Simulation summary

compound; system; functional; remark; result
one Sr atom on free-standing monolayer 1T-HfSe2 with one Se vacancy in the upper face; -; HSE06+rVV10 on r2SCAN+rVV10 geometries; "the same calculation in r2SCAN+rVV10 missed its lab check; may not be converged"; "energy relative to the free atom (at the transition state for passing through) 0.06 eV; energy relative to an adatom on the pristine sheet (at the transition state for passing through) 3.24 eV"
one S atom on an unsupported h-BN monolayer with a 21.8° misorientation tilt boundary of five- and seven-membered rings bearing B–B bonds; the defect, once relaxed, is different on its two sides, one of which is termed upper; RPBE-D3(0) on r2SCAN+rVV10 geometries; "r2SCAN+rVV10 missed the one such barrier measured; bonds of the sheet break open; partly strain, at r2SCAN+rVV10's lattice constant"; "energy relative to the free atom (at the transition state for passing through) 1.10 eV; energy relative to an adatom on the pristine sheet (at the transition state for passing through) 1.82 eV"
one Mn atom on free-standing monolayer InSe with one Se vacancy in the upper face; -; HSE06+rVV10 on r2SCAN+rVV10 geometries; the same calculation in r2SCAN+rVV10 missed its lab check; "energy relative to the free atom (at the transition state for passing through) -1.09 eV; energy relative to an adatom on the pristine sheet (at the transition state for passing through) -0.63 eV"
single F atom with free-standing graphene containing one Stone-Wales defect; -; rev-vdW-DF2 on r2SCAN+rVV10 geometries; "r2SCAN+rVV10 missed the one such barrier measured; bonds of the sheet break open; partly strain, at r2SCAN+rVV10's lattice constant"; "energy relative to the free atom (at the transition state for passing through) 2.84 eV; energy relative to ½ F2 (at the transition state for passing through) 4.01 eV; energy relative to an adatom on the pristine sheet (at the transition state for passing through) 4.73 eV"
one Si atom on free-standing monolayer h-BN with a divacancy; -; RPBE-D3(0) on r2SCAN+rVV10 geometries; "r2SCAN+rVV10 missed the one such barrier measured; partly strain, at r2SCAN+rVV10's lattice constant"; "energy relative to the free atom (at the transition state for passing through) -7.63 eV; energy relative to an adatom on the pristine sheet (at the transition state for passing through) -6.98 eV"
Zr/1H-MoTe2 free-standing monolayer with one Te2 double vacancy, both Te atoms of a column removed (one Zr atom); -; r2SCAN+rVV10; this method missed its lab check; "energy relative to the free atom (at the transition state for passing through) -5.10 eV; energy relative to bulk Zr (at the transition state for passing through) 0.86 eV; energy relative to an adatom on the pristine sheet (at the transition state for passing through) -2.86 eV"
one S atom on free-standing monolayer 1H-WS2 with one S vacancy in the upper face; -; r2SCAN+rVV10; "r2SCAN+rVV10 missed the one such barrier measured; bonds of the sheet break open; the guest pulls one of the sheet's atoms from its place; changing places with one of the sheet's atoms may be far easier"; "energy relative to the free atom (at the transition state for passing through) 1.21 eV; energy relative to an adatom on the pristine sheet (at the transition state for passing through) 3.05 eV"
Re/h-BN free-standing monolayer with a pentagon-heptagon grain boundary, tilt angle 21.8°, homoelemental N-N bonds (one Re atom); -; r2SCAN+rVV10; "this method missed its lab check; the saddle is unconfirmed"; "energy relative to the free atom (at the transition state for passing through) 0.83 eV; energy relative to bulk Re (at the transition state for passing through) 8.78 eV; energy relative to an adatom on the pristine sheet (at the transition state for passing through) 1.05 eV"
single Re atom on suspended single-layer 1T-PtS2 with one V_S in the top face; -; r2SCAN+rVV10; "this method missed its lab check; the saddle is unconfirmed"; "energy relative to the free atom (at the transition state for passing through) -1.18 eV; energy relative to bulk Re (at the transition state for passing through) 6.78 eV"
one Se atom on freestanding graphene with a di-vacancy; -; r2SCAN+rVV10; "r2SCAN+rVV10 missed the one such barrier measured; bonds of the sheet break open"; energy relative to the free atom (at the transition state for passing through) -4.80 eV
single Zr atom on free-standing ML 1T-TiS2 with a top-bottom S vacancy pair at the shortest possible separation; -; RPBE on r2SCAN+rVV10 geometries; "the same calculation in r2SCAN+rVV10 missed its lab check; the empty opening is metastable"; "energy relative to the free atom (at the transition state for passing through) -4.90 eV; energy relative to an adatom on the pristine sheet (at the transition state for passing through) 1.26 eV"
Sr single atom on pristine 1T-phase HfS2 monolayer, free-standing; -; rev-vdW-DF2 on r2SCAN+rVV10 geometries; "the same calculation in r2SCAN+rVV10 missed its lab check; may not be converged"; energy relative to the free atom (at the transition state for passing through) 2.25 eV